First-principles data

HSE06 run on m-hafnium oxide, W-vacancy pair (W_Hf–V_O) finished: binding energy (positive if they attract) (Fermi level at the host's own trapped hole's level) = -0.73 eV, binding energy (positive if they attract) (Fermi level at mid-gap) = -0.17 eV, binding energy (positive if they attract) (between neutral defects) = 0.83 eV